1. CuNiO2 in No. 12, +1% biaxial strain in the (001) plane, other dimensions held: PET-OMat-S (machine-learned potential) (remark: without LO-TO splitting) top optical phonon 524 cm-1